We ran r2SCAN meta-GGA on AuHfInPd (F-43m) and found that its electron occupation of the 5s subshell per indium atom is 1.1, its indium 5s band centre (filled states only, Fermi level at zero) is -6.69 eV, its electron occupation of the 5p subshell per indium atom is 2.6 and its indium 5p band centre (filled states only, Fermi level at zero) is -3.53 eV.